rhombohedral Fe5Pt (space group R-3m), (11-20) surface, 3.9 Å film | hybrid DFT (HSE06) (remark: not the ground state) | magnetic moment: 2.79 μB per atom
hexagonal iron (space group P6/mmm), (11-20) surface, 9.5 Å film | DFT (r2SCAN) | magnetic moment: 2.85 μB per atom
NdSb2O4I (space group P4/mmm) | DFT (r2SCAN) | magnetic moment: 0.38 μB per atom
monoclinic Co3In2O8 (space group C2/m) | DFT (PBEsol) | magnetic moment: 0.08 μB per atom